Simulation summary

Crystal & Space group & System & Functional & Remark & Result \\
\hline
O* + NH$_{2}$* → OH* + NH* on Ru/Si-terminated CsCl-type RuSi(110) & - & - & RPBE//rev-vdW-DF2 & not checked against measurements & reaction energy (each species adsorbed separately) -0.09 eV \\
AlAs & F-43m & under uniaxial tension along [111], all other stress components relaxed & r2SCAN & - & true tensile stress (at 1% tensile strain) 1.39 GPa; true tensile stress (at 2.5% tensile strain) 3.42 GPa; true tensile stress (at 5% tensile strain) 6.63 GPa; true tensile stress (at 7.5% tensile strain) 9.51 GPa; true tensile stress (at 10% tensile strain) 11.9 GPa; true tensile stress (at 12.5% tensile strain) 13.8 GPa \\